## CuAu-I ordered InGaAs2 (P-4m2), Tc on Ga's site, In and Ga in alternate (001) planes (the real alloy is mostly random), charge 0, atom: As with 1 Tc at 2.40 Å, 1 Ga at 2.50 Å and 2 In at 2.65 Å, 2.4 Å from the defect
HSE06 ΔSCF on r2SCAN geometries results
remark: such values missed their lab check; one k-point can split like atoms by about 0.3 eV
As 3d binding energy shift with respect to the pristine bulk: -0.11 eV